r2SCAN meta-GGA run on MgCdPbHgSe4 [I-4] (remark: doubtful: the cell and its end members may not have kept one structure) finished: enthalpy of mixing ΔH_mix from the I-42m end members MgCd2HgSe4 and MgPb2HgSe4 = 4.372 meV per atom